Simulation summary

At the r²SCAN level, Y3Mg2Cu3 (space group P63/mcm) shows an energy of formation of -0.2 eV per atom.
At the r²SCAN level, La2CoRh3As4 (space group P-4m2) shows an energy of formation of -1.0 eV per atom.
According to r²SCAN, CuHgCr4S8 (space group F-43m) has an energy of formation of -0.8 eV per atom.
At the r²SCAN level, MnIr4Ga3 (space group Pmmm) shows an energy of formation of -0.5 eV per atom.
According to r²SCAN, BaAlPaO5 (space group C2/c) has an energy of formation of -3.5 eV per atom.
According to r²SCAN, Ba6PtS (space group R-3) has an energy of formation of -0.8 eV per atom.
According to r²SCAN, TiVSn4 (space group I4/mcm) has an energy of formation of -0.1 eV per atom.
According to r²SCAN, La5Y3 (space group P4/mmm) has an energy of formation of 0.0 eV per atom.
According to r²SCAN+rVV10, CuMnGaTe4 (space group P4122) has an energy of formation of -0.3 eV per atom.
At the r²SCAN level, Ni6AuZnN2 (space group Fm-3m) shows an energy of formation of -0.1 eV per atom.
At the r²SCAN level, MnPd3Pt12 (space group P4/mmm) shows an energy of formation of -0.2 eV per atom.
According to r²SCAN+rVV10, C22H24CuN14O6 (space group P-1) has an energy of formation of -0.2 eV per atom.
At the r²SCAN level, AlPO4 (space group C2/c) shows an energy of formation of -2.8 eV per atom. Experimentally, AlPO4 (α, berlinite) has a formation enthalpy of -1733.8 kJ/mol, or -2.995 eV/atom (298.15 K).
According to r²SCAN, Ag2Cr3NbS8 (space group C2) has an energy of formation of -0.9 eV per atom.
According to r²SCAN+rVV10, KMnThS3 (space group Cmcm) has an energy of formation of -1.7 eV per atom.
At the r²SCAN+rVV10 level, C12H17NO4 (space group P-1) shows an energy of formation of -0.2 eV per atom.
At the r²SCAN+U level, Ni2FeTi3(PO4)6 (space group R3) shows an energy of formation of -2.5 eV per atom.
According to r²SCAN, VNi5Pd2 (space group Pbam) has an energy of formation of -0.1 eV per atom.
According to r²SCAN, LiSr2Pt4Ge3 (space group P-4m2) has an energy of formation of -0.9 eV per atom.
At the r²SCAN level, Na3InV2O8 (space group C2/m) shows an energy of formation of -2.4 eV per atom.
At the r²SCAN level, SrAgGa6 (space group P4/mmm) shows an energy of formation of -0.3 eV per atom.
According to r²SCAN+rVV10, Na3ScCr2Te6 (space group C2/m) has an energy of formation of -0.9 eV per atom.
According to r²SCAN+rVV10, Cs2ReBr2Cl4 (space group I4/mmm) has an energy of formation of -1.6 eV per atom.
According to r²SCAN, TaCrNi6 (space group Pmm2) has an energy of formation of -0.1 eV per atom.